TaAlB4 in Pmmm, neutral v_B defect (site 1 of 2), 24-atom host supercell by PBE => N(E) within ~0.4 eV of EF 0.147 states/eV per atom
MgTiO3 in C2/m by RPBE => calculated widest gap in the density of states around EF 2.815 eV, calculated E_gap (HOMO-LUMO) 2.815 eV; vs observed: MgTiO3 (geikielite, R-3): band gap = 3.7 eV
MgCdSe2(1 1 0) surface in I-42d, 10.6 Å thick layer by PBEsol => ionisation energy 6.00 eV
Sn3Ge3Si2 in Fmm2 by LDA => N(E) within ~0.4 eV of EF 0.034 states/eV per atom, enthalpy of mixing ΔH_mix from the P-4m2 end members Ge3Si and Sn3Si 29.49 meV/atom
zinc blende CuCl(1 1 0) surface, 9.6 Å thick layer by PET-MAD-S 1.6+D3(BJ) (machine-learned potential) (remark: doubtful: the cells may differ in a second way, such as a distortion that only some of them made, so their differences needn't come from the stated change) => γ_surf 0.20 J m-2
Ti4CN3(11-20) surface in R-3m, 4.5 Å thick layer by r2SCAN => γ_surf 3.34 J m-2
In2GaAl2P5 in R3m, (11-20) surface, 8.0 Å film by LAK => electron affinity (EA) 3.89 eV
CdZn2S3 in I-4m2, Au substituting for Cd, 1 in 5 by PBE+D3 (remark: doubtful: the moment doesn't fit the electron count, so bands are partly filled on this k-mesh) => net spin magnetisation per cell 0.852 μB, maximum local spin moment 0.213 μB
2H-ScCuO2 by r2SCAN => calculated widest gap in the density of states around EF 2.574 eV, calculated E_gap (HOMO-LUMO) 2.574 eV; vs observed: ScCuO2 (phase not stated): band gap = 3.5 eV
L12 Ni3Mn in Pm-3m, (111) surface, 6.1 Å film by PBE => calculated energy band gap 0.00 eV; vs observed: bulk Ni3Mn (ordered fcc, Pm-3m): band gap = 0 eV (metallic, no gap)
BeGeAs2 in R3m by SCAN => calculated energy band gap 0.00 eV
InGaNAs in R3m, Cd_In defect, 1 out of 7 by PBE => lattice constant a 3.786 Å, unit-cell edge length c 18.93 Å, ⟨d⟩ from the doped site to its 3 NNs 2.376 Å, ΔV/V (per-atom volumes) -0.223 %